According to r2SCAN0, BaTa<sub>2</sub>Se<sub>2</sub>S<sub>4</sub> (Cm) (at 2 GPa) has a calculated minimum direct energy gap of 2.620 eV.
At the r2SCAN+D3(BJ) level, CH4N2O (P21212) (at 0.5 GPa) shows a lowest q = 0 optical phonon frequency ν<sub>opt</sub> (minus sign if imaginary) of 91.25 cm⁻¹.
According to rVV10, C<sub>2</sub>H<sub>6</sub>Mg (P2<sub>1</sub>/c) has a V/N of 8.6 Å^3/atom.
According to r²SCAN, HfZrSiP (P-6m2) has a bulk modulus K of 129 GPa.